DFT results

r²SCAN predicts that a Ga atom (bonded to 4 O; 3.66 Å from the defect) at interstitial H (charge +1; as a hydroxyl; nearest metals Zn at 2.6 Å, In at 2.6 Å, In at 2.7 Å, Ga at 3.4 Å and Ga at 3.4 Å) in a-InGaZnO4 (cooling rate 270 K/ps) (remark: not checked against measurements; a learned potential made the glass; without the cell's charged background, about 0.2 eV higher per unit of positive charge; with the core hole its sign may differ) has an initial-state Ga 1s binding-energy shift (relative to its element's mean in the defect-free film) of 0.31 eV and an initial-state Ga 1s binding-energy shift (relative to the same atom without the defect) of 0.01 eV.